Simulation summary

compound, symmetry, case, functional, result
Sr2MnSbO6, #87, "neutral V_Mn center, in the manganese-rich limit", r2SCAN+U, formation energy 7.17 eV
Ag2HgSiTe2S2, C2, neutral Te vacancy, r2SCAN+rVV10, change of the net moment by a vacancy 0.00 μB